Computed values

CaMgC3 [Pmn21]; r²SCAN (remark: doubtful: the cell and its end members may not have kept one structure); Mg2C3–Ca2C3 mixing energy (Pnnm endmembers as reference) 27 meV per atom